DFT results

Task: estimate the r²SCAN result for a (110)-oriented tetragonal PtGaAl4 surface (No. 141) (8.4 Å slab).
Answer: surface energy 1.35 J/m²

Task: estimate the GGA-PBEsol result for a (001)-oriented orthorhombic Ir2Ni surface (No. 62) (7.9 Å slab).
Answer: surface energy 2.80 J/m²